Computed values

At the r2SCAN level, hcp Ru (11-22)[1-100] symmetric tilt grain boundary containing Nb (Γ = 1/0.95 atoms/nm²) (remark: this method missed its lab check) shows a solute segregation energy to the lowest-energy site from a substitutional site in bulk Ru (negative if bound) of -0.35 eV.